Computed values

SnGe5(010) in P2_1/m, slab thickness 6.2 Å, H-passivated | r2SCAN | slab thickness between the outermost non-H nuclei: 4.229 Å | minimum interatomic distance excluding H atoms: 2.433 Å
MgHg2Te3 in Imm2 | HSE06 | calculated energy gap: 0.94 eV
Y2ZnGa3 in P3m1 | r2SCAN | lattice constant a: 4.335 Å | lattice parameter c: 7.419 Å | ρ_calc: 6.220 g/cm3 | nearest-neighbor distance averaged over all atoms: 2.692 Å | shortest interatomic contact: 2.508 Å
LaScP in I4/mmm, Y substitutional on Sc, 1 in every 10 substituted | HSE06 | substitutional energy: 0.38 eV
BaAl2Po4 in I422 | LDA | electron effective mass: 0.22 mₑ
Al2S2Se in C2/m, sheet, 1 layer | MGGAC | calculated energy gap: 3.48 eV
Ti2BN in Cmcm, (001) surface, 9.0 Å film | PBEsol | workfunction: 3.45 eV
V3Mo2(11-20) in R-3m, film thickness 6.3 Å | HISS | calculated energy gap: 0.00 eV
FeCo3Ni8 in P-31m | HSE06 (remark: doubtful: the cell isn't fully relaxed) | volume: 11.3 Å^3/atom
Zr3TaSe8, neutral Zr vacancy (site 2 of 2) in a sheet, 36-atom cell | HSE12s | workfunction: 6.19 eV
W3VS4Se4 in Cm, neutral W vacancy (site 1 of 3), 24-site supercell | r2SCAN | density of states N(E) averaged over approximately E_F ± 0.4 eV: 0.403 states/eV per atom
MnRhNiGa(110) in F-43m, film thickness 6.2 Å | HSE06 | density of states N(E) averaged over approximately E_F ± 0.2 eV: 0.306 states/eV per atom | degree of spin polarisation around E_F: 18.97 % | maximum local spin moment: 4.386 μ_B